{"formula": "MoTaNb2C2", "sg": "P3m1", "xc": "PET-OMAD-S (machine-learned potential)", "lowest optical phonon at the zone centre (negative if imaginary) [cm⁻¹]": 47.21}
{"formula": "MgNiSi", "sg": "P4/nmm", "xc": "LDA", "lowest optical phonon at the zone centre (negative if imaginary) [cm⁻¹]": 165.7}